With PBE+D4, we obtain for AlGa$_5$N$_2$P$_4$ [Cm] a CBM effective mass of 0.12 m₀. With PBEsol, we obtain for a sheet of HfS3 a CBM effective mass of 0.40 m₀. With PBE, we obtain for AsLi$_2$O$_6$Ta [R3] a CBM effective mass of 0.72 m₀. With r²SCAN, we obtain for Ruddlesden-Popper O$_4$Sr$_2$Zr [I4/mmm] (remark: doubtful) a CBM effective mass of 0.54 m₀. With r²SCAN, we obtain for Al$_2$As$_4$BGa [Cm] a CBM effective mass of 0.21 m₀. With PBEsol, we obtain for KAlZr2O6 [Amm2] a CBM effective mass of 0.65 m₀. With LDA, we obtain for demicheleite-(Cl) (bismuth sulfochloride) (-3% uniaxial deformation along [010]) a CBM effective mass of 0.86 m₀. Calculations on PtS$_4$Sn [C2/m] with optB88-vdW yield a CBM effective mass of 0.42 m₀. With PBEsol, we obtain for Mg2Pb3S4Se [Imm2] (+3% biaxial strain in the (001) plane) a CBM effective mass of 0.22 m₀. Calculations on Se$_5$Te [C2] (+2.4% biaxial strain in (001), no Poisson relaxation) with PBE+D3(BJ) yield a CBM effective mass of 0.10 m₀. Calculations on KLaO$_6$Ti$_2$ [Amm2] (-2% uniaxial deformation along [100]) with PBEsol (remark: doubtful) yield a CBM effective mass of 0.77 m₀. Calculations on ZrTi3O8 [C222] (+1.6% biaxial strain in the (010) plane) with PBE yield a CBM effective mass of 0.67 m₀. Calculations on Mo2S3Se [Imm2] with rev-vdW-DF2 (remark: doubtful) yield a CBM effective mass of 0.59 m₀. With PBE, we obtain for AgF$_6$GeK [F-43m] a CBM effective mass of 0.51 m₀. With PBEsol, we obtain for Cr$_3$KO$_8$ [C2/m] (-2% uniaxial deformation along [001]) (remark: doubtful: the gap is so narrow that the bands may be inverted) a CBM effective mass of 1.04 m₀. With r²SCAN, we obtain for MgZnSiGeO6 [R3] a CBM effective mass of 0.34 m₀. With GLLB-SC, we obtain for ordered GeS$_{0.25}$Se$_{0.75}$ [Cc] a CBM effective mass of 0.26 m₀. With optB88-vdW, we obtain for ZrSiC2 [P63mc] (-2% biaxial strain in the (0001) plane) a CBM effective mass of 0.47 m₀. With PBEsol, we obtain for GeF2 [Pnma] a CBM effective mass of 0.96 m₀. Calculations on ScInSe2Te [R3m] with PBE+D3(BJ) (remark: doubtful: the gap is so narrow that the bands may be inverted) yield a CBM effective mass of 0.40 m₀. Calculations on ordered Cd$_{0.2}$Zn$_{0.8}$S [R3m] (uniaxial strain ∥ [0001]: +2%, transverse dimensions constant) with PBEsol yield a CBM effective mass of 0.15 m₀. Calculations on Al$_2$NP [P-4m2] with PBE yield a CBM effective mass of 0.34 m₀. With r²SCAN, we obtain for AgAsSr [P4$_2$/mmc] a CBM effective mass of 0.18 m₀. With LDA, we obtain for GeSi$_2$ [Imma] (pressurized to 6 GPa) (remark: doubtful: the gap is so narrow that the bands may be inverted) a CBM effective mass of 0.27 m₀. With PBE, we obtain for AlGaO$_6$Sc$_2$ [R3] a CBM effective mass of 0.61 m₀. Calculations on CdSc2Te4 [I-4] with LDA yield a CBM effective mass of 0.81 m₀. Calculations on MgCd2Zn3O6 [P3m1] (+2% biaxial strain in the (0001) plane, other dimensions held) with PBE yield a CBM effective mass of 0.13 m₀. With RPBE, we obtain for O$_6$PbSrTi$_2$ [P4/mmm] (ε$_{biax}$ = -2.4% in the (001) plane) (remark: doubtful) a CBM effective mass of 0.66 m₀. Calculations on CrBr3 [R-3] (-1.5% biaxial strain in the (0001) plane, other dimensions held) with rev-vdW-DF2 yield a CBM effective mass of 1.57 m₀. With LDA, we obtain for ordered Al$_{1.5}$Ga$_{0.5}$O$_3$ [Cm] (-4.5% biaxial strain in (010), no Poisson relaxation) a CBM effective mass of 0.38 m₀. Calculations on AlInN$_3$Sc [P3m1] with AM05 yield a CBM effective mass of 0.52 m₀. Calculations on BaO$_6$SrZr$_2$ [Pmm2] with LAK yield a CBM effective mass of 0.61 m₀.